DFT results

With PBEsol, we obtain for neutral N_{i} in CHfNNb in P-6m2 (32 atoms/cell) a largest shift of a host atom of 0.656 Å.
With MACE-MPA-0 (machine-learned potential), we obtain for baddeleyite-type HfO2 (001) (7.8 Å slab) a surface energy of 1.1 J/m2.